Crystal & Space group & Case & Method & Remark & Result \\
\hline
β-Ga$_{2}$O$_{3}$ & C2/m & sulfur-vacancy pair (S$_\text{O}$–V$_\text{Ga}$), charge -3, on the Ga site with 4 O at 1.84 to 1.87 Å, the Ga site with 4 O at 1.84 to 1.87 Å, the Ga site with 4 O at 1.84 to 1.87 Å and the O site with 3 Ga at 1.84 to 1.94 Å, atom: Ga with 5 O at 1.95 to 2.12 Å and 1 S at 2.23 Å, 2.2 Å from the defect & r2SCAN ΔSCF & such values missed their lab check, which had only other elements & gallium 2p core-electron binding energy minus its value at the same site in the defect-free lattice -0.95 eV; Ga 2p XPS chemical shift vs. the mean of all gallium sites in the defect-free crystal -0.99 eV; initial-state term of ΔE$_{B}$(Ga 2p) (defective minus perfect crystal, same site) -0.69 eV; final-state contribution to the Ga 2p core-level shift relative to the same site in the perfect crystal -0.26 eV \\
amorphous ternary oxide containing indium and gallium in a mole ratio of 1 to 5 & - & Ga atom (neighbours O at 1.79, 1.85 and 2.00 Å; H at 1.52 Å; nearest metal Ga at 3.18 Å; 1.52 Å from the defect) at an O vacancy holding one H (charge -1; as H on metal; the missing O was bonded to 1 In and 2 Ga; nearest metals Ga at 1.8 Å, In at 2.1 Å, Ga at 2.1 Å, Ga at 3.4 Å and Ga at 3.6 Å) & LAK ΔSCF on r2SCAN geometries & not checked against measurements; a learned potential made the glass; metals trap two of the electrons, and in HSE06 such forms are almost never as stable as charge +1; without the cell's charged background, about 0.2 eV higher per unit of positive charge & Ga 2p XPS binding energy shift vs. the mean over Ga atoms in the defect-free film -1.00 eV \\
amorphous Ga-Zn oxide (Ga:Zn = 5:1) & - & Ga atom (with a share of the trapped electrons; neighbours O at 1.91, 1.91 and 1.92 Å; nearest metal Zn at 2.48 Å; 1.78 Å from the defect) at an O vacancy holding one H (charge -1; as H on metal; the missing O was bonded to 2 Ga and 2 Zn; nearest metals Zn at 1.6 Å, Ga at 1.8 Å, Ga at 2.1 Å, Zn at 2.2 Å and Ga at 3.2 Å) & LAK ΔSCF on r2SCAN geometries & not checked against measurements; a learned potential made the glass; metals trap two of the electrons; without the cell's charged background, about 0.2 eV higher per unit of positive charge & Ga 2p XPS binding energy shift vs. the mean over Ga atoms in the defect-free film -0.98 eV \\